compound & space group & case & functional & remark & result \\
\hline
beryllium selenide & No. 216 & in shear on (111) along [1-10], other stresses relaxed & r2SCAN meta-GGA & - & Be-Se bond length (most elongated bond of this type) under a shear strain of 0% 2.238 Å; Be-Se bond length (most elongated bond of this type) under a shear strain of 1.4% 2.238 Å; Be-Se bond length (most elongated bond of this type) under a shear strain of 3.5% 2.239 Å; Be-Se bond length (most elongated bond of this type) under a shear strain of 7% 2.244 Å; Be-Se bond length (most elongated bond of this type) under a shear strain of 10.5% 2.251 Å; Be-Se bond length (most elongated bond of this type) under a shear strain of 14% 2.261 Å \\
transfer of one chlorine atom from NiCl$_{2}$* to the surface, leaving NiCl*, on H-modified NiSi(111) (Ni/Si-terminated, 2.6 preadsorbed H/nm²) & - & 1.16 nm² cell & harmonic transition-state theory on RPBE//rev-vdW-DF2 & the layer rearranges into a higher form than its reference, and a lower one may exist & log10 k$_{b}$ (s⁻¹ per site, unit coverages) at 300 °C 5.4; decadic logarithm of the reactive sticking coefficient at 300 °C in the absence of blocking by the layer 0.0 \\